Simulation summary

Crystal & System & Functional & Remark & Result \\
\hline
P63mc 4H-SiC with 2.78% N occupancy of the C sublattice (1.3×10²¹ cm⁻³) & charge-neutral periodic doping, hexagonal site bonded to 4 silicon atoms, cell fixed to the undoped r2SCAN lattice, dopant site symmetry 3m, no spin-orbit interaction & HSE06 on r²SCAN geometries & this method missed its lab check; another form is close in energy, and other methods may prefer it & Fermi level with the valence band maximum set to zero 3.458 eV; optical effective mass of the conduction electrons 0.447 m_0; bare plasma energy 2.04 eV \\
P63mc phase of ZnO incorporating 1.2×10²¹ Br atoms per cm³ in place of 2.78% of its O atoms & periodic dopants in the neutral charge state, lattice vectors of the r2SCAN-relaxed undoped host, spin-orbit effects omitted & TASK on r²SCAN geometries & the same calculation in HSE06 missed its lab check & Fermi level with the valence band maximum set to zero 3.157 eV; absorption-edge blueshift 1.231 eV; optical effective mass of the conduction electrons 0.458 m_0; bare plasma energy 1.88 eV \\